| Compound | Symmetry | Case | Theory | Remark | Result |
|---|---|---|---|---|---|
| free-standing 2H-MoSe2 monolayer containing O_Se next to V_Se in the opposite Se sublayer | - | - | r²SCAN+rVV10 | - | most stable charge with Fermi level in mid gap 0.00 e |
| gaseous YH(OMe)2⁻ | - | doublet, anion of: hydridodimethoxoyttrium | ωB97X-D3(BJ) | - | Hirshfeld charge on the Y atom 0.13 e; Hirshfeld charge on the lone H on the central Y -0.31 e; Hirshfeld charge on each methoxo ligand -0.41 e; Hirshfeld spin population on the Y atom 0.93; Hirshfeld spin population on the lone H on the central Y 0.02; Hirshfeld spin population on each methoxo ligand 0.03 |
| NH2/NH-terminated amorphous Si3N4 (4.3 NH2/nm², 4.3 NH/nm²) | - | reaction RuO4 → RuO4* (in which the surface's Si-N bond parts), 1.16 nm² supercell, gas pressure 10 Pa | transition-state theory on optB88-vdW//r²SCAN+rVV10 | r2SCAN+rVV10 missed its lab check on sticking probabilities; an unconfirmed saddle; its edge-sharing tetrahedra may be unusually reactive; one patch of a glass that a learned potential made; the slab has a lower form; with estimated vibrations | log10 of the reaction probability per collision (250 °C) -7.3 |
| the reactant complex of the gas-phase ligand exchange NbBr5 + AlCl3 → NbBr4Cl + AlBrCl2 | - | singlet | ωB97X-D3(BJ) | - | Nb-Br distance (bond that the reaction breaks) 2.63 Å; Nb-Br Mayer bond order (bond that the reaction breaks) 0.71; Al-Cl distance (bond that the reaction breaks) 2.11 Å; Al-Cl Mayer bond order (bond that the reaction breaks) 1.11; Nb-Cl distance (bond that the reaction forms) 4.07 Å; Nb-Cl Mayer bond order (bond that the reaction forms) 0.03 |
| first transition state in the aqueous cleavage of the Sb-O bond of Sb(OH)2-OSb(OH)2 (a cluster model of the native oxide of a III-V compound of Sb) by F⁻ | - | 3 further explicit waters, etchant at 1 mol/L, associative path; at this point: Sb-F forms | ωB97M-V/SMD//B3LYP-D4 | - | Sb-O Wiberg bond order (bond to the leaving group) 0.69; intrinsic atomic orbital charge on the central Sb 1.59 e; intrinsic atomic orbital charge on the leaving O -1.00 e; Sb-F Wiberg bond order (forming bond) 0.05 |
| cerium-doped o-Hf0.5Zr0.5O2 (Pbcn), dopant content 6.25% of cation sites | - | coherent with the (111) plane of the polar phase at +3% biaxial strain, in its own most stable orientation, one SQS supercell (Hf15Zr15Ce2O64) | r²SCAN+rVV10 | - | effective coordination number of Ce 5.9; mean bond length of Ce 2.246 Å; effective coordination number of Hf 5.8; mean bond length of Hf 2.094 Å; effective coordination number of Zr 5.8; mean bond length of Zr 2.106 Å |
| AlCl3 adsorbed on 4H-SiC(0001), with one H on each top Si atom | - | coverage 1.02 per nm², intact | r²SCAN+rVV10 | - | deformation energy of the surface 0.06 eV; deformation energy of the adsorbate 0.15 eV; interaction energy of the deformed adsorbate and surface -0.66 eV; nonlocal dispersion term of the adsorption energy -0.29 eV; zero-point energy change on adsorption 0.02 eV; highest harmonic wavenumber of the adsorbate 591 cm-1 |
| amorphous InZnO_x (In/Zn = 1/3) | - | O atom (neighbours Zn at 2.02 Å (which has 4 O), Zn at 2.03 Å (4 O), Zn at 2.08 Å (4 O), In at 2.17 Å (6 O)), defect-free, melt-quenched sample 4, broadened by 1 eV, energy scale aligned to the experimental peak of ZnO | r²SCAN with half a core hole | such values missed their lab check; a learned potential made the glass | onset of the O K-edge absorption (where the cross-section reaches 0.25 Mb) 531.70 eV; centroid of the O K-edge absorption (over 528 to 548 eV) 538.44 eV; peak energy of the O K-edge absorption (1st of 3 peaks) 534.8 eV; peak energy of the O K-edge absorption (2nd of 3 peaks) 538.6 eV; peak energy of the O K-edge absorption (3rd of 3 peaks) 546.1 eV |
| one V atom on free-standing pristine monolayer 1H-MoSe2 | - | - | r²SCAN+rVV10 | this method missed its lab check; the top is a crossing of two electronic states | energy relative to the free atom (at the transition state for passing through) -0.75 eV; energy relative to bulk V (at the transition state for passing through) 4.16 eV |
| the gas-phase dissociative electron attachment e⁻ + AuMe(CO) → Au(CO)⁻ + CH3 | - | - | r²SCAN-D4//ωB97X-D3(BJ) | not checked against measurements | thermochemical threshold energy at 0 K 1.80 eV |
| molybdenum disilicide | I4/mmm | - | RPBE on rescaled r²SCAN geometries | not checked against measurements | bulk ballistic conductance per area at 300 K (along [001]) 0.130 ×10¹⁵ S/m² |
| chlorinated α-Al2O3(0001), with 5.1 terminal Cl and 5.1 bridging OH per nm² | - | band of the antisymmetric Al-O stretch of OH bonded to three Al (mixed with the skeletal bend at OH bonded to three Al; motion of the slab's own bonds; 7 modes per cell), cell area 1.4 nm² | PBEsol | not checked against measurements | infrared intensity (per cell, field normal to the surface) 34 km/mol |
| gas-phase reaction HfCl3(NMe2) → HfHCl3 + MeN=CH2 | - | - | ωB97M-V//PBE0-D3(BJ) | not checked against measurements; the saddle lies below the separated products | activation enthalpy at 298 K (one step) 184.8 kJ/mol; Gibbs energy of activation at 298 K and 1 bar (one step) 187 kJ/mol; Gibbs energy of activation at 500 K and 1 bar (one step) 188 kJ/mol; Gibbs energy of activation at 700 K and 1 bar (one step) 188 kJ/mol |
| gallium interstitial in amorphous AlN | - | q = +1 e, averaged over the simulation cells | PBEsol on r²SCAN geometries | not checked against measurements; a learned potential made the glass; charge or spin leaves the guest in some cells; a lower path may be missing | barrier to migrate 10 Å from its lowest site 3.31 eV |
| amorphous In-Ga-Zn oxide (In:Ga:Zn = 1:3:2) | - | O atom (neighbours Ga at 1.78 Å (which has 4 O), Zn at 1.87 Å (4 O), Zn at 1.96 Å (4 O)), defect-free, quenched sample 3, 1 eV broadening, energy scale calibrated to ZnO's measured peak | r²SCAN with half a core hole | such values missed their lab check; a learned potential made the glass | onset of the O K-edge absorption (where the cross-section reaches 0.25 Mb) 532.25 eV; centroid of the O K-edge absorption (over 528 to 548 eV) 539.20 eV; peak energy of the O K-edge absorption (1st of 4 peaks) 534.6 eV; peak energy of the O K-edge absorption (2nd of 4 peaks) 537.1 eV; peak energy of the O K-edge absorption (3rd of 4 peaks) 538.8 eV; peak energy of the O K-edge absorption (4th of 4 peaks) 541.4 eV |
| tellurantimony (antimony tritelluride) | - | As substitutional on Sb (AsSb) | HSE06 | - | distance from the As atom to its nearest neighbour, Te (charge 0) 2.76 Å; displacement of the As atom from the lattice site (charge 0) 0.03 Å |
| Cl dopant at the O site of amorphous In-Ga-O with cation ratio In:Ga = 1:2 | - | at an O site originally bonded to Ga at 1.79 Å, Ga at 1.83 Å, Fermi level at the conduction band minimum, against ½Cl2 and ½O2 | HSE06 (relaxed in HSE06) | a learned potential made the glass; not checked against measurements; one site in one model | formation energy (charge +1) 2.75 eV; formation energy (charge -1) 2.98 eV |
| amorphous Hf2Si2O5N2 | - | reaction Si-N + H2O → Si-OH + H-N of one molecule with one Si-N bond, mean over 3 typical bonds | PBE0-D3(BJ) on r²SCAN+rVV10 geometries | barely checked against measurements; a learned potential made the glass; probably about 0.2 eV too low, to judge by coupled cluster on molecules; the search is unsure in glasses with a metal; many such bonds gave no path; at some sites the attacked bond doesn't fully break; includes the molecule's move from another atom, where it may react more easily; at some sites a higher saddle may lie on the way | activation barrier (from the molecule's lowest state beside the bond) 2.72 eV |
| self-trapped holes (a peroxide at charge +2) in amorphous In-Ga-Zn oxide (In:Ga:Zn = 4:2:3) | - | on atoms within a few Å of an O site at the top of the valence band, originally bonded to In at 2.10 Å, In at 2.11 Å, In at 2.17 Å, Zn at 2.34 Å | DD-PBE0 | a learned potential made the glass; not checked against measurements, and a related check on crystals missed; a single hole may be bound too weakly; one site in one model | effective correlation energy U -0.47 eV |
| amorphous InGaZnO4 (cooled at 3 K/ps) | - | Ga atom (bonded to 4 O; 3.42 Å from the defect) at an O vacancy holding two H (charge 0; as two H on metals; the missing O was bonded to 2 In and 1 Ga; nearest metals Ga at 1.9 Å, In at 2.0 Å, In at 2.5 Å, Zn at 3.1 Å and Ga at 3.4 Å) | LAK on r²SCAN geometries | such values missed their lab check; a learned potential made the glass; the sign means little, as η is near 1 | quadrupole coupling C_Q of ⁷¹Ga -16.8 MHz |
| bare Ru(0001) | - | reaction Ru(EtCp)(NC4H4) → Ru(EtCp)* + NC4H4* (Ru(EtCp)(NC4H4) = (ethylcyclopentadienyl)(pyrrolyl)ruthenium) at a full inhibitor layer of acetylacetone (enol) (bound by Hacac → C5H7O2* + ½ H2; 2.5 per nm²), less one molecule per cell,, 1.57 nm² cell | r²SCAN+rVV10 | not checked against measurements; the inhibitors move aside, over an unknown barrier | transition-state energy (relative to the separated reactants) -0.83 eV; activation barrier (from the adsorbed state) 0.57 eV; shift of the transition-state energy by the inhibitor (inhibited less uninhibited surface, each at its best site) 2.77 eV; reaction energy (from the separated reactants to the adsorbed products) -1.37 eV |
| gaseous HfCp2F | - | name: bis(cyclopentadienyl)fluorohafnium | ωB97X-D3(BJ) | - | Hirshfeld charge on the Hf atom 0.44 e; Hirshfeld charge on each cyclopentadienyl ligand -0.06 e; Hirshfeld charge on the F atom -0.32 e; Hirshfeld spin population on the Hf atom 0.75; Hirshfeld spin population on each cyclopentadienyl ligand 0.12; Hirshfeld spin population on the F atom 0.01 |
| IrAl (CsCl prototype), Σ5 (310)[001] symmetric tilt GB, Ti on Al site | - | X_Al substitutional at the GB, distance to GB plane 2.0 Å, one X atom per 0.85 nm² | r²SCAN | not checked against measurements | segregation energy from a substitutional site in bulk IrAl (negative if bound) -0.53 eV |
| CH2CHCH2 adsorbed on Mo(110) | - | - | rev-vdW-DF2 | - | net Bader charge on the adsorbate -0.91 e; work function change on adsorption (one adsorbate per 1.12 nm²) -0.50 eV; highest harmonic wavenumber of the adsorbate 3070 cm-1 |
| CH2CHCH2(ads) → CH2CHCH(ads) + H(ads) on RhAl(110) with mixed Al/Rh termination | - | - | harmonic transition-state theory on r²SCAN+rVV10//rev-vdW-DF2 | the same calculation in rev-vdW-DF2 missed its lab check on barriers | log10 of the forward rate constant in s⁻¹ (200 °C) 3.7; log10 of the forward rate constant in s⁻¹ (300 °C) 5.3; log10 of the forward rate constant in s⁻¹ (400 °C) 6.4; log10 of the backward rate constant in s⁻¹ (300 °C, per site at unit coverages) 7.9 |
| Pd single atom + 2 V_S (adjacent, both top layer) in free-standing 1H-MoS2 monolayer | - | - | RPBE on r²SCAN+rVV10 geometries | the same calculation in r2SCAN+rVV10 missed its lab check | binding energy (at its deepest site, against the free atom, positive if bound) 3.20 eV; energy relative to the free atom (at the transition state for passing through) 1.65 eV; energy relative to an adatom on the pristine sheet (at its deepest site) -1.67 eV; energy relative to an adatom on the pristine sheet (at the transition state for passing through) 3.18 eV |
| gas-phase reaction Si(OEt)4 + H2S → Si(OEt)3(SH) + EtOH | - | - | ωB97M-V//PBE0-D3(BJ) | not checked against measurements; the barrier from the reactants' complex may be much higher | activation enthalpy at 298 K (one step, from separated reactants) 121.1 kJ/mol; Gibbs energy of activation at 298 K and 1 bar (one step, from separated reactants) 171 kJ/mol; Gibbs energy of activation at 500 K and 1 bar (one step, from separated reactants) 205 kJ/mol; Gibbs energy of activation at 700 K and 1 bar (one step, from separated reactants) 238 kJ/mol |
| hydroxylated monoclinic ZrO2 (-111) surface with a bridging OH density of 4.5 nm⁻² | - | reaction [C4H9O]* + Ru(tmm)(CO)3 → [C4H9O]Ru(tmm)(CO)2* + CO (Ru(tmm)(CO)3 = tricarbonyl(trimethylenemethane)ruthenium) at a full inhibitor layer of butanal (bound by butanal + H* → C4H9O*; 3.0 per nm²), 1.33 nm² supercell, gas pressure 10 Pa | transition-state theory on HSE06-D3(BJ)//r²SCAN+rVV10 | not checked against measurements; an unconfirmed saddle; with estimated vibrations | Arrhenius activation energy of the reaction from the adsorbed state (250 °C) 2.15 eV; log10 of the rate constant of the reaction from the adsorbed state in s⁻¹ (250 °C) -7.5; log10 of the reverse rate constant in s⁻¹ (250 °C) 12.7; log10 of the reaction probability per collision (250 °C) -20.2 |
| Al(CH3)F adsorbed on Al-terminated γ-TiAl(110) | - | - | rev-vdW-DF2 | this method missed its lab check | formation energy (against Al(s), CH4(g), HF(g) and H2(g)) -2.05 eV |
| SnO2(110) (rutile, clean surface) | - | Cl atom (in Cl3Hf; bonded to Hf) of the adsorbed product of the step HfCl4 → HfCl3* + Cl*, θ = 0.78 nm⁻² | PBEsol ΔSCF on r²SCAN+rVV10 geometries | its lab check passed, but had no case like this; the product may have lower forms | core-level Cl 2p3/2 binding energy (from the vacuum level of the adsorbate-free surface, calibrated to one measured line) 205.05 eV |
| gas-phase fragmentation reaction [CF3CF2CH3]⁺ → [CF3]⁺ + CH3CF2 | - | parent molecule: 1,1,1,2,2-pentafluoropropane | ωB97M-V//ωB97X-D3(BJ) | not checked against measurements | dissociation energy at 0 K 1.67 eV |
| gas-phase dissociation SiH(NHMe) → Si(NHMe) + H | - | - | ωB97M-V//ωB97X-D3(BJ) | not checked against measurements | bond dissociation energy at 0 K 3.26 eV |